[WC] SnPtInLi (F-43m, no. 216): density of states within about 0.2 eV of the Fermi energy = 0.275 states/eV per atom, average Fermi velocity = 8.461 10⁵ m/s
[vdW-DF-C09] Zn2MgS2Se (P3m1, no. 156), under biaxial strain of -1.5% in the (0001) plane: calculated E_gap = 1.76 eV
[DFT-PBE] Ni2MnGe2 (Cmcm, no. 63), [010], [100] shear strain component = +3.6%: density of states within about 0.2 eV of the Fermi energy = 0.442 states/eV per atom, spin polarisation near the Fermi level = 5.22 %, largest atomic spin magnetic moment = 3.474 μB, strain energy E_s = 2.780 meV/atom, σ_shear = 1.758 GPa
[rev-vdW-DF2] germanium dihydride (P43212, no. 96), [100], [001] shear strain component = +3.38%: calculated lowest direct band-gap energy E_dir = 1.511 eV